[r2SCAN+rVV10] BaTe5 (Cmmm, No. 65): plasma frequency = 3.75 eV, rms Fermi velocity = 6.04 ×10⁵ m/s, resistivity times mean free path = 24.3 ×10⁻¹⁶ Ω m², lowest plasma frequency = 2.44 eV, highest plasma frequency = 5.04 eV, resistivity times mean free path along best axis = 13.7 ×10⁻¹⁶ Ω m²
[DFT-r2SCAN] Ti4C2AsTe (P-6m2, No. 187): plasma frequency = 3.24 eV, rms Fermi velocity = 3.65 ×10⁵ m/s, resistivity times mean free path = 17.8 ×10⁻¹⁶ Ω m², lowest plasma frequency = 2.43 eV, highest plasma frequency = 3.58 eV, resistivity times mean free path along best axis = 14.5 ×10⁻¹⁶ Ω m²
[DFT-r2SCAN] NiRuIrPt (P4mm, No. 99): plasma frequency = 6.30 eV, rms Fermi velocity = 4.78 ×10⁵ m/s, resistivity times mean free path = 6.23 ×10⁻¹⁶ Ω m², lowest plasma frequency = 5.16 eV, highest plasma frequency = 6.80 eV, resistivity times mean free path along best axis = 5.19 ×10⁻¹⁶ Ω m²
[DFT-r2SCAN] TiV2W (F-43m, No. 216): plasma frequency = 4.48 eV, rms Fermi velocity = 3.59 ×10⁵ m/s, resistivity times mean free path = 9.68 ×10⁻¹⁶ Ω m²
[r2SCAN+U] AgMnO3 (Im-3): plasma frequency = 2.79 eV, rms Fermi velocity = 4.10 ×10⁵ m/s, resistivity times mean free path = 26.9 ×10⁻¹⁶ Ω m², spin polarisation of current = 100 %
[r2SCAN+rVV10] ordered Sr0.5Ca0.5YTe2 (P2/m, No. 10): plasma frequency = 3.86 eV, rms Fermi velocity = 6.52 ×10⁵ m/s, resistivity times mean free path = 22.4 ×10⁻¹⁶ Ω m², lowest plasma frequency = 3.16 eV, highest plasma frequency = 4.22 eV, resistivity times mean free path along best axis = 19.1 ×10⁻¹⁶ Ω m²
[DFT-r2SCAN] Ni4Rh (I4/mmm, No. 139): plasma frequency = 6.82 eV, rms Fermi velocity = 4.31 ×10⁵ m/s, resistivity times mean free path = 5.46 ×10⁻¹⁶ Ω m², lowest plasma frequency = 6.18 eV, highest plasma frequency = 7.11 eV, resistivity times mean free path along best axis = 4.83 ×10⁻¹⁶ Ω m²
[DFT-r2SCAN] Ca2PtGe2Si (Fmmm, No. 69): plasma frequency = 3.24 eV, rms Fermi velocity = 5.16 ×10⁵ m/s, resistivity times mean free path = 25.3 ×10⁻¹⁶ Ω m², lowest plasma frequency = 2.37 eV, highest plasma frequency = 3.87 eV, resistivity times mean free path along best axis = 17.7 ×10⁻¹⁶ Ω m²
[DFT-r2SCAN] Sc2OsTl (P4/mmm): plasma frequency = 4.63 eV, rms Fermi velocity = 7.20 ×10⁵ m/s, resistivity times mean free path = 17.0 ×10⁻¹⁶ Ω m², lowest plasma frequency = 3.99 eV, highest plasma frequency = 5.70 eV, resistivity times mean free path along best axis = 11.1 ×10⁻¹⁶ Ω m²
[r2SCAN+rVV10] La6Ge2SbSe3 (C2/m, No. 12): plasma frequency = 2.61 eV, rms Fermi velocity = 5.84 ×10⁵ m/s, resistivity times mean free path = 42.9 ×10⁻¹⁶ Ω m², lowest plasma frequency = 2.32 eV, highest plasma frequency = 2.81 eV, resistivity times mean free path along best axis = 37.5 ×10⁻¹⁶ Ω m²
[DFT-r2SCAN] YPd4P2 (Cmmm, No. 65): plasma frequency = 4.50 eV, rms Fermi velocity = 5.83 ×10⁵ m/s, resistivity times mean free path = 14.8 ×10⁻¹⁶ Ω m², lowest plasma frequency = 4.30 eV, highest plasma frequency = 4.60 eV, resistivity times mean free path along best axis = 13.5 ×10⁻¹⁶ Ω m²
[DFT-r2SCAN] Mg2Pt5Sb (Pbam): plasma frequency = 3.44 eV, rms Fermi velocity = 3.99 ×10⁵ m/s, resistivity times mean free path = 18.8 ×10⁻¹⁶ Ω m², lowest plasma frequency = 3.17 eV, highest plasma frequency = 3.65 eV, resistivity times mean free path along best axis = 18.2 ×10⁻¹⁶ Ω m²
[DFT-r2SCAN] Hf2CoCuGe2 (P3m1, No. 156): plasma frequency = 1.14 eV, rms Fermi velocity = 2.53 ×10⁵ m/s, resistivity times mean free path = 138 ×10⁻¹⁶ Ω m², lowest plasma frequency = 0.72 eV, highest plasma frequency = 1.30 eV, resistivity times mean free path along best axis = 119 ×10⁻¹⁶ Ω m²
[DFT-r2SCAN] Sc4GaC2Sb (P-6m2, No. 187): plasma frequency = 4.50 eV, rms Fermi velocity = 8.09 ×10⁵ m/s, resistivity times mean free path = 21.3 ×10⁻¹⁶ Ω m², lowest plasma frequency = 0.41 eV, highest plasma frequency = 5.50 eV, resistivity times mean free path along best axis = 14.3 ×10⁻¹⁶ Ω m²
[DFT-r2SCAN] Ni2Pt (Immm): plasma frequency = 6.54 eV, rms Fermi velocity = 4.26 ×10⁵ m/s, resistivity times mean free path = 6.13 ×10⁻¹⁶ Ω m², lowest plasma frequency = 6.34 eV, highest plasma frequency = 6.88 eV, resistivity times mean free path along best axis = 5.63 ×10⁻¹⁶ Ω m²
[DFT-r2SCAN] La2NiZn (P2_1/m, No. 11): plasma frequency = 2.48 eV, rms Fermi velocity = 2.94 ×10⁵ m/s, resistivity times mean free path = 26.6 ×10⁻¹⁶ Ω m², lowest plasma frequency = 2.00 eV, highest plasma frequency = 2.77 eV, resistivity times mean free path along best axis = 22.1 ×10⁻¹⁶ Ω m²